clean Mo(110), AlCl3 adsorbed, cell footprint 1.12 nm²
functional: transition-state theory on r2SCAN+rVV10
Arrhenius activation energy of molecular desorption (250 °C): 2.79 eV
log10 of the prefactor of molecular desorption in s⁻¹ (250 °C): 16.3
log10 of the rate constant of molecular desorption in s⁻¹ (150 °C): -16.9
log10 of the rate constant of molecular desorption in s⁻¹ (250 °C): -10.5
log10 of the rate constant of molecular desorption in s⁻¹ (350 °C): -6.3
log10 of the rate constant of molecular desorption in s⁻¹ (450 °C): -3.2

clean Ru(0001), reaction Hf(NMe2)4 → C8H23HfN4* + H* (by C-H scission; Hf(NMe2)4 = tetrakis(dimethylamido)hafnium) at a full inhibitor layer of butyl(dimethylamino)dimethylsilane (bound by SiMe2(nBu)(NMe2) → SiC8H20N* + ½ H2; 1.9 per nm²), less one molecule per cell,, 1.57 nm² slab cell, gas phase at 10 Pa
functional: transition-state theory on r2SCAN+rVV10
remark: not checked against measurements; a higher saddle may lie on the way; an unconfirmed saddle; the inhibitors move aside, over an unknown barrier; with estimated vibrations
Arrhenius activation energy of the reaction from the adsorbed state (250 °C): 0.20 eV
log10 of the prefactor of the reaction from the adsorbed state in s⁻¹ (250 °C): 13.1
log10 of the rate constant of the reaction from the adsorbed state in s⁻¹ (250 °C): 11.2
log10 of the reaction probability per collision (250 °C): 0.0